Relaxed structures from a DFT study of Hf on Si's site next to Sn on Si's site in SiO2 (P3221)

They can include metastable forms, forms that only their symmetry keeps from distorting, and reference structures, such as a clean host or a free molecule. Many lattices were held, and may come from another functional. Learned potentials proposed many of the starting structures, and made any amorphous part.

A supercell with the defect (1 Hf, 96 O, 46 Si and 1 Sn atoms, charge +1, net moment 1 μB), relaxed in HSE06:
144
Lattice="-12.2981 4.2602 0 -2.4596 -12.7805 0 7.3788 4.2602 10.8321" pbc="T T T"
Si -3.579 -6.232 0.031
Si -13.2 -6.148 0.001
Si -1.241 -1.957 0.104
O -4.693 -10.505 0.291
O -11.684 -5.972 0.489
O -6.954 -6.049 0.548
O -2.119 -5.861 0.609
O -9.506 -1.716 0.643
O -4.666 -1.723 0.637
O -7.215 2.412 0.714
O 0.108 -1.441 0.864
O -7.084 -2.513 1.135
O -9.75 1.734 1.067
O -4.693 1.749 1.088
O -4.526 -6.752 1.244
O -9.351 -6.749 1.233
O -2.278 -2.494 1.191
O -11.958 -2.421 1.152
Hf -1.035 1.058 1.165
O -1.762 -10.895 1.281
Si -1.138 -6.475 1.739
Si -10.844 -6.495 1.778
Si -6.038 -6.539 1.788
Si -3.759 -2.315 1.831
Si -8.52 -2.242 1.808
Si -6.118 1.973 1.811
Si -11.085 2.091 1.869
O -1.682 -7.93 2.163
O -6.552 -7.951 2.37
O -11.45 -7.857 2.396
O -4.265 -3.739 2.365
O 0.593 -3.528 2.448
O -9.038 -3.619 2.457
O -6.54 0.587 2.506
O -3.932 -10.096 2.698
O -1.728 0.158 2.674
O -10.894 -5.381 2.943
O -6 3.122 2.934
O -6.089 -5.451 2.984
O -1.093 -5.464 3
O -8.441 -1.133 2.979
O 1.453 -1.08 3.016
O -3.773 -1.316 3.1
Sn -2.8 -8.649 3.52
Si -7.474 -8.547 3.555
Si -5.163 -4.285 3.599
Si -0.208 -4.278 3.641
Si -9.964 -4.249 3.615
Si -9.87 4.322 3.607
Si -7.502 -0.012 3.653
Si -2.814 -0.226 3.802
O -8.365 -7.387 4.223
O -6.071 -3.116 4.23
O -3.957 -7.341 4.282
O -10.891 -3.119 4.282
O -3.678 1.027 4.316
O -8.429 1.155 4.265
O 1.494 1.183 4.285
O -1.182 -3.213 4.352
O 0.832 -4.868 4.725
O -4.061 3.585 4.685
O -8.925 3.688 4.742
O -9.055 -4.908 4.773
O -4.201 -4.816 4.783
O -6.606 -0.635 4.841
O -1.657 -9.173 4.95
O -1.955 -0.785 5.033
Si -8.495 -6.284 5.386
Si -3.736 -6.218 5.425
Si 1.309 -6.245 5.423
Si -6.083 -2.039 5.435
Si -3.607 2.222 5.405
Si -8.49 2.289 5.412
Si -1.241 -2.127 5.544
Si 1.369 2.215 5.52
O -2.201 -6.122 5.904
O -2.082 2.393 5.933
O -7.071 -5.97 6.067
O -9.562 -1.756 6.139
O -4.616 -1.828 6.077
O 0.245 -1.779 6.052
O -7.044 2.522 6.076
O 2.802 2.495 6.196
O 0.256 -6.725 6.546
O 2.749 -2.435 6.538
O -7.029 5.924 6.528
O -7.092 -2.553 6.591
O 0.341 1.63 6.618
O -4.62 -6.597 6.723
O -2.163 -2.681 6.743
O -4.564 1.898 6.661
Si -1.226 -6.505 7.136
Si 1.291 -2.247 7.19
Si -1.139 1.941 7.182
Si -6.119 -6.439 7.277
Si -3.64 -2.307 7.277
Si -8.515 -2.235 7.267
Si 3.857 1.891 7.252
Si -6.047 2.091 7.263
O 0.78 -3.64 7.816
O -1.717 -7.855 7.857
O -4.227 -3.66 7.907
O 3.299 0.521 7.874
O -1.699 0.6 7.861
O -6.535 0.701 7.9
O -4.164 4.936 7.871
O 3.251 -7.847 7.994
O -1.217 -5.312 8.225
O -1.109 3.125 8.28
O 3.941 -5.368 8.406
O -3.558 -1.151 8.404
O 1.341 -1.142 8.363
O -6.049 3.227 8.421
O -6.153 -5.354 8.478
O 4.055 2.929 8.483
Si -0.239 -4.236 8.915
Si 2.247 -8.515 9.044
Si -2.606 -0.014 9.044
Si 2.295 -0.028 9.019
Si -0.201 4.259 8.979
Si -5.134 -4.26 9.079
Si -7.433 0.039 9.057
Si -5.059 4.323 9.056
O 1.105 -7.512 9.551
O -1.11 -3.089 9.63
O 1.392 1.157 9.626
O 3.902 -3.134 9.75
O -3.517 1.152 9.684
O -1.16 5.361 9.659
O -6.021 -3.089 9.753
O -5.914 5.526 9.757
O 0.65 -4.944 10.06
O 0.73 3.625 10.137
O -4.183 -4.907 10.204
O -6.43 -0.561 10.174
O -1.641 -0.613 10.196
O 3.186 -0.644 10.208
O -4.103 3.678 10.173
O 5.635 3.821 10.4
Si 1.135 -6.33 10.672
Si -1.073 -1.99 10.812
Si -3.573 2.297 10.817
Si 1.271 2.263 10.793
Si -1.255 6.465 10.827
